First-principles data

Calculations on Pt4Ce3 (R-3) with DFT-r2SCAN yield a states at the Fermi level per eV per atom of its element (Ce 5d) of 0.67, a states at the Fermi level per eV per atom of its element (Ce 4f) of 1.91 and a states at the Fermi level per eV per atom of its element (Pt 5d) of 0.13.